{"compound": "CaIrO3-type magnesium metasilicate", "system": "Mg-site Cr, substitution level 1/12", "method": "r2SCAN", "remark": "doubtful", "calculated largest Eg near the Fermi energy [eV]": 1.360, "lab value": "undoped MgSiO3 (enstatite, Pbca): band gap = 8.8 eV (300 K, normal-incidence specular reflectance)"}
{"compound": "Ni2AuCu", "space_group": "P4mm", "system": "(110) surface, 3.8 Å film", "method": "PBEsol+DMFT", "calculated energy band gap [eV]": 0.00}
{"compound": "InGa2Sb3 (010)", "space_group": "Cmc2_1", "system": "11.4 Å thick layer", "method": "HISS", "CBM depth below vacuum [eV]": 4.01}
{"compound": "Sc2TeS", "space_group": "R3m", "method": "PBEsol", "ΔEf [eV per atom]": -1.63}
{"compound": "TaMo2CN2 (11-20)", "space_group": "P-6m2", "system": "5.8 Å thick layer", "method": "GAM", "workfunction [eV]": 4.20}
{"compound": "IrNi7GeSi7", "space_group": "Pm", "method": "r2SCAN", "density of states N(E) averaged over approximately EF ± 0.4 eV [states/eV per atom]": 0.262}
{"compound": "Co3Cu4", "space_group": "R-3m", "method": "optB88-vdW", "remark": "doubtful: it includes the strain energy of another functional's geometry", "ΔEf [eV per atom]": 0.13}
{"compound": "HfNbO4", "space_group": "P-42_1m", "system": "neutral Nb monovacancy, vs. pure elements, 24 atoms/cell", "method": "PBEsol", "remark": "doubtful: a missing or small moment may come from starting with too little spin, or none", "E_f [eV]": 4.28}
{"compound": "Pt2Cu", "space_group": "P3m1", "method": "PBEsol", "density of states N(E) averaged over approximately EF ± 0.4 eV [states/eV per atom]": 0.831}
{"compound": "InGeI3 (110)", "space_group": "Cmcm", "system": "8.3 Å thick layer", "method": "r2SCAN", "calculated energy band gap [eV]": 2.24}
{"compound": "HfNb7Al2C6", "space_group": "P3m1", "system": "B substituting for C (site 6 of 6), 16.7% B", "method": "LDA", "density of states N(E) averaged over approximately EF ± 0.4 eV [states/eV per atom]": 0.262}
{"compound": "Mg3Y3Ir2Au", "space_group": "P-62m", "method": "PET-MAD-S 1.6 (machine-learned potential)", "ΔEf [eV per atom]": -0.73}
{"compound": "Sc4CSb2", "space_group": "I4/mmm", "system": "neutral Sc monovacancy (14-fold site), vs. pure elements, 35 atoms/cell", "method": "PBEsol", "E_f [eV]": 2.20}
{"compound": "Rb2NaLiCu2As2", "space_group": "Pm", "method": "HSE06", "calculated energy band gap [eV]": 1.43}
{"compound": "NbMoS2Se2", "space_group": "P-6m2", "system": "neutral S-on-Mo antisite, 24-atom cell", "method": "r2SCAN+D3(BJ)", "mean radial displacement of the defect's first coordination shell (positive outward) [Å]": 0.063}
{"compound": "SrCuO2", "space_group": "Cmcm", "system": "Cu-site Nb, substitution level 1/8", "method": "r2SCAN", "cell length a [Å]": 3.725, "cell parameter along the b axis [Å]": 15.89, "c lattice constant [Å]": 4.077, "average distance from the impurity site to the 4 nearest atoms [Å]": 1.905, "relative change in volume per atom [%]": 5.663}
{"compound": "SrMg2InGe (100)", "space_group": "I4mm", "system": "6.8 Å thick layer", "method": "HSEsol", "density of states N(E) averaged over approximately EF ± 0.2 eV [states/eV per atom]": 0.353}
{"compound": "RuRhZnSn", "space_group": "F-43m", "method": "r2SCAN", "cell volume per atom [Å^3/atom]": 14.9}
{"compound": "KBa2BiO5", "space_group": "Immm", "system": "O-site P (next to 1 Bi), substitution level 1/20", "method": "MACE-MPA-0 (machine-learned potential)", "ΔE_sub [eV]": 4.42}
{"compound": "Zr2Ti3NbN6", "space_group": "P3m1", "system": "neutral antisite Nb on the Zr sublattice (site 2 of 2), 48-atom simulation cell", "method": "MS0", "remark": "doubtful: the cells may differ in a second way, such as a distortion that only some of them made, so their differences needn't come from the stated change", "density of states N(E) averaged over approximately EF ± 0.4 eV [states/eV per atom]": 0.378}
{"compound": "Pb3Hg3SeTeS4", "space_group": "Cm", "method": "r2SCAN", "D_calc [g cm⁻³]": 7.283, "average nearest-neighbor distance [Å]": 2.655, "cell length a [Å]": 15.36, "cell parameter along the b axis [Å]": 4.291, "c lattice constant [Å]": 11.10, "angle β between the conventional lattice vectors a and c [°]": 103.8}
{"compound": "2H-niobium(IV) selenide", "system": "Nb-site Al, substitution level 1/8", "method": "r2SCAN+D3(BJ)", "remark": "doubtful: the cells may differ in a second way, such as a distortion that only some of them made, so their differences needn't come from the stated change", "ΔE_sub [eV]": 2.18}
{"compound": "Au2GaSn2", "space_group": "Cmc21", "method": "LDA", "density of states N(E) averaged over approximately EF ± 0.2 eV [states/eV per atom]": 0.251}
{"compound": "NaO2Br (010)", "space_group": "P2_1/c", "system": "5.7 Å thick layer", "method": "WC", "remark": "doubtful: it includes the strain energy of another functional's geometry", "surface energy per unit area [J/m²]": 0.19}